DFT results

Crystal & System & Theory & Result \\
\hline
transition state of the gas-phase protolysis Pt(CH3)2(cod) + (CH3)2NNH2 → Pt(CH3N(CH3)NH)(CH3)(cod) + CH4 & singlet path; cod: 1,5-cyclooctadiene & ωB97X-D3(BJ) & Pt-C distance (breaking bond) 2.46 Å; Pt-C Mayer bond order (breaking bond) 0.47; H-N distance (breaking bond) 1.29 Å; H-N Mayer bond order (breaking bond) 0.37; Pt-N distance (forming bond) 2.19 Å; Pt-N Mayer bond order (forming bond) 0.44 \\
gas-phase ligand exchange Pt(MeCp)(CH3)3 + GeH4 → PtH(MeCp)(CH3)2 + GeH3CH3 & - & ωB97X-D3(BJ) & Pt-C distance (reacting bond in the first reactant) 2.05 Å; Pt-C Mayer bond order (reacting bond in the first reactant) 0.95; Hirshfeld charge on the Pt in the first reactant 0.49 e; Ge-H distance (reacting bond in the second reactant) 1.53 Å; Ge-H Mayer bond order (reacting bond in the second reactant) 0.96; Hirshfeld charge on the Ge in the second reactant 0.24 e \\
reactant complex of the gas-phase ligand exchange Pt(MeCp)(CH3)3 + Al(C2H5)3 → Pt(C2H5)(MeCp)(CH3)2 + Al(C2H5)2(CH3) & in the singlet electronic state & ωB97X-D3(BJ) & Pt-C distance (bond that the reaction breaks) 2.06 Å; Pt-C Mayer bond order (bond that the reaction breaks) 0.99; Al-C distance (bond that the reaction breaks) 1.99 Å; Al-C Mayer bond order (bond that the reaction breaks) 1.04; Pt-C distance (bond that the reaction forms) 4.08 Å; Pt-C Mayer bond order (bond that the reaction forms) 0.00 \\